First-principles data

HSE06 run on monoclinic zirconia [P21/c], As incorporated on the O sublattice, charge 0, spin 1/2, on the O site with 3 Zr at a mean 2.09 Å, about C1 symmetry, nucleus: Zr with 6 O at 2.03 to 2.27 Å and 1 As at 2.83 Å, 2.83 Å from the atom with the most spin (remark: this charge is never the stable one) finished: f-electron spin density integrated over the atomic PAW sphere = 0.001 electrons
r2SCAN run on IGZO [P2/m], Hf incorporated on the In sublattice complexed with Mg incorporated on the Zn sublattice, row-ordered Ga/Zn, charge state +1, at the In site coordinated by 6 O (2.17–2.23 Å) (remark: such values missed their lab check, which had only other elements) finished: initial-state Zn 2p core-level binding energy shift relative to the pristine crystal for an atom 2.9 Å from the defect center = 0.36 eV, initial-state Ga 2p core-level binding energy shift relative to the pristine crystal for an atom 2.9 Å from the defect center = 0.33 eV, initial-state Ga 2p core-level binding energy shift relative to the pristine crystal for an atom 4.1 Å from the defect center = 0.60 eV, initial-state Ga 2p core-level binding energy shift relative to the pristine crystal for an atom 4.5 Å from the defect center = 0.38 eV, initial-state Zn 2p core-level binding energy shift relative to the pristine crystal for an atom 4.6 Å from the defect center = 0.37 eV, initial-state Zn 2p core-level binding energy shift relative to the pristine crystal for an atom 5.2 Å from the defect center = 0.38 eV
r2SCAN+rVV10 on rev-vdW-DF2 geometries run on W(110) (clean surface), ordered monolayer of the carboxylic acid C11H5F17O2 (R-COOH → RCOO* + ½ H2, R = 1H,1H,2H,2H-perfluorodecyl), 2.83 molecules per square nanometre, with 1 in the computational cell (remark: not checked against measurements) finished: reaction energy per molecule relative to the uncoated surface and gas-phase molecules (negative = favorable) = -3.02 eV, work function of the unfunctionalized surface = 5.03 eV
r2SCAN+rVV10//rev-vdW-DF2 run on loss of one F atom from adsorbed SiClF3 to the surface, forming SiClF2* and F*, on Si-terminated TiSi2 (C54) (111) (remark: the same calculation in rev-vdW-DF2 missed its lab check; DFT didn't follow the whole path) finished: activation energy from the adsorbed reactant = 0.85 eV, TS energy vs. gas-phase reactant = 0.57 eV
LAK + Landauer transport run on Ti-doped (20-21)[1-210] symmetric tilt grain boundary in hcp Ru, dopant on Ru site, 4.18 dopant atoms/nm² (remark: the same calculation in r2SCAN missed its lab check on pure metals' clean boundaries; may not be converged) finished: added area-specific resistance vs. the undoped boundary = 0.179 fΩ m², RA = 0.646 fΩ m², electron reflection coefficient R (mean) = 49.3 %, area-normalized Landauer conductance = 0.7634 ×10¹⁵ S/m²
rev-vdW-DF2//r2SCAN+rVV10 run on bulk In2O3 [Ia-3], etch reaction 1/2 In2O3(s) + 3 CH3COOH(g) → In(CH3COO)3(g) + 1.5 H2O(g) (remark: only r2SCAN+rVV10 has a lab check's verdict) finished: total reaction energy per atom removed = 0.08 eV
harmonic transition-state theory on optB88-vdW//rev-vdW-DF2 run on SiH2I2(a) → SiHI2(a) + H(a) on the Si-terminated (111) face of CoSi2 (remark: the same calculation in rev-vdW-DF2 missed its lab check on barriers; the saddle is mainly another motion than the bond's breaking) finished: log10 k_fwd (s⁻¹) at 200 °C = 8.6, log10 k_fwd (s⁻¹) at 300 °C = 9.3, log10 k_fwd (s⁻¹) at 400 °C = 9.7, log₁₀(k_−1/s⁻¹), reverse step, per site with θ = 1 for each reacting adsorbate, T = 300 °C = 0.7, log10 of the reactive uptake coefficient per gas-surface collision at T = 300 °C = -2.4
r2SCAN-D4//ωB97X-D3(BJ) run on dissociative electron capture by Mg(OAc) to form Mg + OAc⁻ in the gas phase (remark: not checked against measurements) finished: thermochemical threshold at 0 K = 0.71 eV
PBEsol run on L12 scandium trialuminide, Ge incorporated on the Sc sublattice (remark: not checked against measurements) finished: ΔE^f (hydrostatic, ΔV/V_0 = -1.5%) = 22 meV, ΔE^f (hydrostatic, ΔV/V_0 = +1.5%) = -23 meV, strain-induced change in formation energy, (001) biaxial strain of -2% = 27 meV, strain-induced change in formation energy, (001) biaxial strain of +2% = -62 meV, ΔE^f (σ ∥ [100], ε = -1%) = 7 meV, ΔE^f (σ ∥ [100], ε = +1%) = -12 meV
PBEsol ΔSCF on r2SCAN+rVV10 geometries run on amorphous Si3N4 with 4.3 NH2 and 4.3 NH per nm², Si atom (bonded to 4 F, and to N of the surface) of intact adsorbed SiF4, coverage 0.86 per nm² (remark: not checked against measurements; one small patch, and a learned potential made the glass; the surface is metastable, as it has a lower form; at best metastable, as a reacted form is lower) finished: Si 2p3/2 XPS peak shift in binding energy, referenced to Si with 4 bonded F neighbours in SiF4 vapour = -3.73 eV
LC-ωPBE-D3(BJ)/SMD//B3LYP-D4 run on aqueous-phase attack of the OH⁻ ion that cleaves the Si–N bond of SiF3-NHSiH3 (a cluster representing silicon nitride), 1 M etchant, 3 more waters treated explicitly, associative channel (remark: this method missed its lab check; ωB97M-V's Si-N barriers are far below those from measured etch rates) finished: maximum Gibbs energy rise from the reactants or any minimum to a later transition state at 25 °C = 58.1 kJ mol⁻¹, lg(k/s⁻¹) per bond from Eyring theory at 25 °C and c(etchant) = 1 mol/L = 2.6
r2SCAN-D4//ωB97X-D3(BJ) run on gaseous GeF4(NH3), name: amminetetrafluorogermanium (remark: not checked against measurements) finished: vertical ionization energy = 12.36 eV, adiabatic ionization energy (AIE) with the cation as a loose complex of fragments = 10.30 eV, adiabatic electron affinity (anion is a weakly bound complex of fragments) = 1.08 eV, vertical detachment energy of the anion (weakly bound fragments) = 3.83 eV
r2SCAN+rVV10 run on Si(100)-(2×1), with one NH2 and one H on each dimer, and every NH2 on the same side of the row, etch step (*Si)2(*SiH)Si(NH2) + HF(g) + H2O(g) → (*Si)2SiF(NH2) + *SiH2 + H2O(g) (HF breaking the Si-Si dimer bond, with H2O as the proton's relay), 1.18 nm² cell finished: change in surface-normal dipole per cell at the TS vs. the pre-reaction surface (outward positive) = 0.44 e Å, Hirshfeld charge of the reacting F in the TS = -0.16 e, Hirshfeld charge of the reacting O in the TS = -0.12 e, change in outward dipole moment per cell after the reaction step and removal of any gaseous product, relative to the surface before the step = 0.04 e Å
r2SCAN on r2SCAN+rVV10 geometries run on bare (100) face of TiN, F atom (bonded to W, and to Ti of the surface; one of 4 alike) of intact adsorbed WF6, coverage 0.86 × 10¹⁴ cm⁻² finished: ground-state QTAIM charge of F = -0.69 e, QTAIM charge of F in the presence of the core hole, including the hole's charge = -0.03 e, adsorbate's uptake of Bader electrons in response to core ionisation (overstates the charge transfer) = 0.63, range (max − min) of F 1s shifts over like atoms in the initial-state approximation = 0.09 eV
a collision-limit estimate on ωB97M(2)//PBE0-D3(BJ) run on gas-phase reaction AuMe3(C2Me2) → AuMe3 + butyne, C2Me2: 2-butyne, butyne: 2-butyne (remark: not checked against measurements) finished: upper-limit estimate of log10(k_∞ / s⁻¹) at T = 200 °C = 8.3, upper-limit estimate of log10(k_∞ / s⁻¹) at T = 300 °C = 10.0, upper-limit estimate of log10(k_∞ / s⁻¹) at T = 400 °C = 11.2
r2SCAN + a Boltzmann size-effect model run on Cu2LiSi [Fm-3m], single-crystalline, (001) top surface, I ∥ [110], specularity parameter p = 0 at all surfaces (remark: not checked against measurements; its bulk resistivity comes from a calculation that missed its lab check) finished: electrical resistivity as a 5 nm thin film at 295 K = 13.6 micro-ohm cm, electrical resistivity as a 10 nm thin film at 295 K = 10.0 micro-ohm cm, electrical resistivity as a 20 nm thin film at 295 K = 7.80 micro-ohm cm